Fe2Co3Pt5 (space group P4/mmm) by DFT-PBEsol -> formation energy -0.1 eV per atom
MnNb2S6 (space group C2/m) by rVV10 (remark: not the ground state) -> formation energy -1.0 eV per atom
AlCl3 (space group R-3) by rev-vdW-DF2 -> formation energy -1.7 eV per atom; vs experiment: AlCl3 (C2/m): formation enthalpy = -704 kJ/mol (298 K)
Pd4Te (space group Fdd2) by DFT-r2SCAN -> formation energy -0.2 eV per atom
Nb4W3Mo2 (space group P-3m1) by mBEEF (remark: doubtful: it includes the strain energy of another functional's geometry) -> formation energy -0.1 eV per atom
ordered Mo0.25W0.75Te2 (space group Imm2) by DFT-r2SCAN (remark: doubtful: it includes the strain energy of another functional's geometry) -> formation energy -0.1 eV per atom
ordered CdBe2Se2.5S0.5 (space group P1) by DFT-HSE06 -> formation energy -0.8 eV per atom
Sc3Co2Pd (space group P4/mmm) by DFT-HSE06 (remark: doubtful: it includes the strain energy of another functional's geometry) -> formation energy -0.7 eV per atom
Ca6Cu6AsP3Sb2 (space group P-6) by DFT-PBEsol -> formation energy -0.7 eV per atom
GaMoO4F (space group P4/nmm) by DFT-PBEsol -> formation energy -2.1 eV per atom
RbKAg2Te2 (space group P-3m1) by WC (remark: doubtful: it includes the strain energy of another functional's geometry) -> formation energy -0.6 eV per atom
SrPdSn (space group P-62m) by mBEEF (remark: doubtful: it includes the strain energy of another functional's geometry) -> formation energy -0.8 eV per atom
Ca2Au3InAl2Ga2 (space group I212121) by DFT-PBEsol -> formation energy -0.6 eV per atom
ordered InTe0.5Se0.5 (space group R-3m) by PET-MAD-S 1.6 (machine-learned potential) -> formation energy -0.5 eV per atom
SrNiAl2 (space group R3m) by DFT-r2SCAN -> formation energy -0.4 eV per atom
YInV2O8 (space group I-4m2) by DFT-PBEsol -> formation energy -2.5 eV per atom